Calculated properties

| formula | case | functional | remark | result |
|---|---|---|---|---|
| reaction Mo(acac)3* → Mo(CH₃C(O)CC(CH₃)O)(acac)2* + H* on Mo(110) precovered with 4.6 CH₃ per nm² | 1.75 nm² cell, acac: acetylacetonate | harmonic transition-state theory on optB88-vdW//rev-vdW-DF2 | the same calculation in rev-vdW-DF2 missed its lab check on clean surfaces' barriers; may be too fast, as any rise to the separated fragments isn't counted | log10 k_fwd (s⁻¹) at 200 °C 7.5; log10 k_fwd (s⁻¹) at 300 °C 8.5; log10 k_fwd (s⁻¹) at 400 °C 9.2 |
| the reaction HCOOH* → CHOH* + O* on Ru(0001) precovered with 1.9 (MeCp) per nm² | 1.59 nm² cell | harmonic transition-state theory on rev-vdW-DF2 | this method missed its lab check on clean surfaces' barriers | log10 k_fwd (s⁻¹) at 200 °C 4.7; log10 k_fwd (s⁻¹) at 300 °C 6.0; log10 k_fwd (s⁻¹) at 400 °C 6.9 |
| CHCCHCHCO(ads) → CHCCHCHC(ads) + O(ads) on the Ir(100) surface | - | harmonic transition-state theory on optB88-vdW//rev-vdW-DF2 | the same calculation in rev-vdW-DF2 missed its lab check on barriers | log10 k_fwd (s⁻¹) at 200 °C 5.1; log10 k_fwd (s⁻¹) at 300 °C 6.4; log10 k_fwd (s⁻¹) at 400 °C 7.3; 300 °C reverse rate constant per site at unit coverages, log10(k/s⁻¹) 7.8 |
| the reaction RhCl(PF3)* → Rh(PF3)* + Cl* on Rh(100) | - | harmonic transition-state theory on RPBE//rev-vdW-DF2 | - | log10 k_fwd (s⁻¹) at 200 °C 11.0; log10 k_fwd (s⁻¹) at 300 °C 11.2; log10 k_fwd (s⁻¹) at 400 °C 11.4 |
| SiF₂N(CH₃)₂(ads) → SiFN(CH₃)₂(ads) + F(ads) on NiSi(010) (Ni/Si termination, b < a < c) | - | harmonic transition-state theory on r2SCAN+rVV10//rev-vdW-DF2 | the same calculation in rev-vdW-DF2 missed its lab check on barriers | log10 k_fwd (s⁻¹) at 200 °C 7.4; log10 k_fwd (s⁻¹) at 300 °C 8.4; log10 k_fwd (s⁻¹) at 400 °C 9.0; 300 °C reverse rate constant per site at unit coverages, log10(k/s⁻¹) 3.3 |